First-principles data

Compound, Case, Theory, Remark, "O 1s binding energy (referenced to the vacuum level of the adsorbate-free surface, calibrated to one measured line) [eV]", O 1s relative binding energy (substrate line set to zero) [eV]
"hydroxylated wurtzite ZnO(0001), with 5.6 bridging OH per nm²", "O atom (in C2H7O3Sn; bonded to H and Sn) of the adsorbed product of the step O-Sn(OMe)3* + H2O → O-Sn(OH)(OMe)2* + MeOH (earlier: Sn(OMe)4 monomer binds at O-H and loses OMe as MeOH), coverage 0.92 per nm²", HSE06 ΔSCF on r²SCAN+rVV10 geometries, "its lab check passed, but had no case like this; the slab has an unscreened polarization field; the slab's own field lowers the top's lines by roughly 0.2 eV against the substrate's; the product may have lower forms", 534.98, 1.87
OH-terminated amorphous InGaZnO₄ (6.9 OH nm⁻²), "O atom (in C6H15O3Ti; bonded to H and Ti; accepting an H bond from O) of the adsorbed product of the step O-Ti(OiPr)3* + H2O → O-Ti(OH)(OiPr)2* + iPrOH (earlier: Ti(OiPr)4 binds at O-H and loses OiPr as iPrOH), at a coverage of 0.86/nm²", PBEsol ΔSCF on r²SCAN+rVV10 geometries, "its lab check passed, but had no case like this; one small patch, and a learned potential made the glass; the surface is metastable, as it has a lower form; the product may have lower forms", 535.85, 1.21